Within r²SCAN+rVV10, C3H13CaO11P [P21] is found to have a hole mass (along a) of 1.0 m_e and a hole mass (along b) of 7.1 m_e.

Within r²SCAN shifted to the HSE06 gap, F6 K2 Na1 Np1 [P21/c] is found to have a refractive index at 589 nm (at 7° from a) of 1.47, a refractive index at 589 nm (nearly perpendicular to the ab plane) of 1.48 and a refractive index at 589 nm (along b) of 1.49.

Cl5 Co1 Fr3 [I4/mcm] was studied in r²SCAN+U+rVV10, where its magnetisation equals 0.11 T.

Sr2ScPd3Sb4 [P-4m2] was studied in DFT (r2SCAN), where its volume equals 25 Å³ per atom.

Within DFT (r2SCAN), BaAg3 [R-3m] is found to have a resistivity times mean free path along worst axis of 32.7 ×10⁻¹⁶ Ω m².

Within DFT (r2SCAN), Y4CoAl [C2/c] is found to have a formation energy of -0.2 eV per atom.

Ag1 Ba2 N1 Ru1 [P4/mmm] was studied in r²SCAN+rVV10, where its states at the Fermi level per eV per atom of its element (Ba 5d) equals 0.47, its states at the Fermi level per eV per atom of its element (Ru 4d) equals 0.60, its states at the Fermi level per eV per atom of its element (Ag 4d) equals 0.015 and its states at the Fermi level per eV per atom of its element (N 2p) equals 0.21.

Ce1 Na3 O6 Y2 [C2/m] was studied in r²SCAN+U, where its nearest neighbours (Y–O) equals 2.29 Å, its nearest neighbours (Ce–O) equals 2.39 Å and its nearest neighbours (Na–O) equals 2.46 Å.

Ir2 Mg2 Rh1 Zn5 [P4/mbm] was studied in DFT (r2SCAN), where its absorption of a small sphere in water (400 to 700 nm) equals 18 μm²/μm³ and its absorption of a small sphere in water (700 to 1350 nm) equals 7.2 μm²/μm³.

Within DFT (r2SCAN), Ba8RhAu3 [C222] is found to have a states at the Fermi level per eV per atom of its element (Ba 5d) of 0.54, a states at the Fermi level per eV per atom of its element (Rh 4d) of 0.072 and a states at the Fermi level per eV per atom of its element (Au 5d) of 0.014.

C6H8Cl2N2Pt [P2/c] was studied in r²SCAN+rVV10, where its nearest neighbours (N–H) equals 1.02 Å, its nearest neighbours (H–C) equals 1.08 Å, its nearest neighbours (C–C) equals 1.38 Å, its nearest neighbours (N–Pt) equals 2.03 Å and its nearest neighbours (Pt–Cl) equals 2.33 Å.

BaV(BF4)F6 [Pnma] was studied in DFT (r2SCAN), where its volume equals 16 Å³ per atom.

Within r²SCAN+rVV10, C18H17FO4 [P-1] is found to have a calculated band gap of 1.9 eV.

Within r²SCAN shifted to the HSE06 gap, barium imide [Cmcm] is found to have a refractive index at long wavelengths of 2.03, an electronic permittivity of 4.12, a refractive index at 589 nm of 2.13, a birefringence at long wavelengths of 0.052, a birefringence at 589 nm of 0.048 and an onset of direct absorption at 1 per μm of 2.74 eV.

Within DFT (r2SCAN), diindium trioxide [R-3] is found to have a field gradient Vzz (O) of -4.45 ×10²¹ V/m², a field gradient's asymmetry (O) of 0.37, a quadrupole coupling size (O) of 2.76 MHz and a highest NQR line (O) of 0.806 MHz.

Within r²SCAN+rVV10 shifted to the HSE06 gap, K1 Mg1 Sb1 [P4/nmm] is found to have a calculated onset above band gap of 0.26 eV, an onset of direct absorption at 10 per μm of 2.91 eV, a direct absorption at 589 nm of 0.35 per μm and an efficiency of an ideal solar cell 0.5 μm thick by direct absorption of 16.6 %.